corundum (Al2O3), Sb replacing Al, charge -1, spin 1/2, about C3 symmetry, nucleus: Al with 6 O at 1.80 to 1.99 Å, 3.94 Å from the atom with the most spin, mean of 3 alike
functional: DD-PBE0 on HSE06 geometries
²⁷Al nuclear quadrupole coupling constant (NQCC): -5.35 MHz
site spin magnetisation (Voronoi-cell integration): 0.001 electrons

wurtzite AlN, interstitial O, charge -1, spin 1/2, about Cs symmetry, nucleus: Al with 4 N at 1.77 to 1.91 Å, 1.77 Å from the atom with the most spin
functional: DD-PBE0 on HSE06 geometries
remark: this charge is never the stable one; the sign means little, as η is near 1
²⁷Al nuclear quadrupole coupling constant (NQCC): 8.58 MHz

InGaZnO4 [P2/m, no. 10], pair made of Al replacing Ga and interstitial F, Ga and Zn ordered in rows, charge 0, spin 1/2, about C1 symmetry, nucleus: Al with 1 F at 1.78 Å and 5 O at 1.83 to 2.07 Å, part of the defect, 2.07 Å from the atom with the most spin
functional: r²SCAN on HSE06 geometries
²⁷Al nuclear quadrupole coupling constant (NQCC): -7.96 MHz
site spin magnetisation (Voronoi-cell integration): -0.003 electrons